First-principles data

Compound; Space group; Case; measured; Theory; Remark; Hole mass (harmonic mean over directions) [m_e]
LaScAl2O6; P-3m1; -; -; WC; -; 1.685
C6H12N2PdS4; P-1; under 3 GPa; -; rVV10; -; 2.189
ordered LiMg0.5Cd0.5P; P-4m2; -; -; PBEsol+D3(BJ); -; 0.286
Te; R-3; under 1.5 GPa; Te (P3121) at ambient pressure: hole mass 0.19 m_e (density-of-states); r²SCAN+D3(BJ); -; 0.139
CS14; R-3m; -; -; rVV10; -; 2.918
C4H16Cl6N2Pt; Immm; -0.8% axial strain in the [100] direction; -; r²SCAN+rVV10; doubtful; 4.662
SrHOBr; P63mc; using the SrHOCl cell parameters; -; PBEsol+D3; -; 1.326
Cs2PbZn2S4; C2/m; -0.8% biaxial strain in the (001) plane; -; SCAN; -; 1.174